Computed values

[TASK] SiSn2GeO8 (space group Cmm2, No. 35): electron effective mass = 0.30 m_e